rVV10 predicts that Zr3S3SeTe2 (space group Cm) (+1.5% biaxial strain in the (001) plane) has an average volume per atom of 27.3 Å³ per atom. DFT (PBEsol) predicts that V2TiCN2 (space group Cm) has an electronic density of states near the Fermi level (within about 0.2 eV) of 0.732 states/eV per atom, a Hill-averaged shear modulus GH of 193.0 GPa, a modulus of elasticity (Hill average) of 478.9 GPa, a direction-averaged Drude plasma frequency of 2.750 eV, a (ρλ)_avg over directions of 12.91 10⁻¹⁶ Ω m² and a ν (Hill average) of 0.240. DFT (PBEsol) gives Ir7Mn (space group Fm-3m) (remark: not the ground state) an electronic density of states near the Fermi level (within about 0.2 eV) of 0.911 states/eV per atom, a spin polarisation in the vicinity of the Fermi level of 23.93 %, a Hill-averaged shear modulus GH of 235.7 GPa, a modulus of elasticity (Hill average) of 575.7 GPa, a C11 of 587.7 GPa and a C12 of 223.0 GPa. DFT-LDA gives Ba5AsP7 (space group Cm) a theoretical minimum vertical band gap of 0.896 eV.